Calculated properties

Formula, Case, Functional, Remark, Result
"freestanding HfO2 membrane with (100) faces and 6 cation layers, derived from the cubic Fm-3m polymorph", H2O uptake: 1 per 25 Å² per face, LDA on r2SCAN+rVV10 geometries, "not checked against measurements; the film left that phase as it relaxed, and what it became depends on the search; sensitive to the arrangement of H", absolute value of the vacuum-level discontinuity across the film 0.00 eV
"t-Hf0.5Zr0.5O2 (101) slab in vacuum (P42/nmc, 5 cation layers)", "Miller indices referred to a 3.6 × 3.6 × 5.2 Å cell, alternating Hf and Zr planes, 2 H2O adsorbed per 45 Å² cell on each surface", r2SCAN on r2SCAN+rVV10 geometries, not checked against measurements; it may have no barrier to the lower form; sensitive to the arrangement of H; only metastable, absolute value of the vacuum-level discontinuity across the film 0.16 eV
"a free-standing (111) film of 5 cation layers cut from cubic (fluorite, Fm-3m) CeO2", with 3 HF taken up on each face per 51 Å² cell, PBEsol on r2SCAN+rVV10 geometries, not checked against measurements; sensitive to the arrangement of H, absolute value of the vacuum-level discontinuity across the film 0.00 eV
"t-ZrO2 (001) slab in vacuum (P42/nmc, 2 cation layers)", "H2O adsorbed on both surfaces at 2 per 26 Å² each, indexed to lattice parameters 3.6, 3.6 and 5.2 Å", r2SCAN+rVV10, not checked against measurements; it may have no barrier to the lower form; sensitive to the arrangement of H; only metastable, "absolute value of the vacuum-level discontinuity across the film 0.62 eV; Δ(E_vac − E_VBM) relative to the bare film (bulk VBM, mean of the two faces) -1.64 eV"